[r2SCAN+SOC] CoNi15Zn4 (space group P4/mmm): magnetocrystalline anisotropy energy per unit volume = 0.23 MJ/m³, magnetocrystalline anisotropy (MCA) = 0.019 meV per magnetic atom, μ₀H_a = 1.1 T, magnetic hardness parameter κ = 1.00
[r2SCAN+SOC] Ni6CuSb (space group P-6m2): magnetocrystalline anisotropy energy per unit volume = 0.28 MJ/m³, magnetocrystalline anisotropy (MCA) = 0.027 meV per magnetic atom
[r2SCAN+SOC] V4Mn5Fe (space group P4/mmm): magnetocrystalline anisotropy energy per unit volume = -0.25 MJ/m³, magnetocrystalline anisotropy (MCA) = -0.021 meV per magnetic atom
[r2SCAN+SOC] RaMnN2 (space group Cmce): magnetocrystalline anisotropy energy per unit volume = 0.13 MJ/m³, magnetocrystalline anisotropy (MCA) = 0.056 meV per magnetic atom
[r2SCAN+SOC] SrPdIrO6 (space group P-31c) (remark: may be wrong, to judge by measurements): magnetocrystalline anisotropy energy per unit volume = 27.1 MJ/m³, magnetocrystalline anisotropy (MCA) = 21 meV per magnetic atom
[r2SCAN+SOC] Mn4Ni15Zn (space group P4/mmm): magnetocrystalline anisotropy energy per unit volume = -0.040 MJ/m³, magnetocrystalline anisotropy (MCA) = -0.0031 meV per magnetic atom
[r2SCAN+SOC] Zr2Co2Ir2ZnIn (space group P-4m2): magnetocrystalline anisotropy energy per unit volume = -5.84 MJ/m³, magnetocrystalline anisotropy (MCA) = -2.3 meV per magnetic atom
[r2SCAN+SOC] Sc2MnIr3Si4 (space group P-4m2): magnetocrystalline anisotropy energy per unit volume = 0.88 MJ/m³, magnetocrystalline anisotropy (MCA) = 0.86 meV per magnetic atom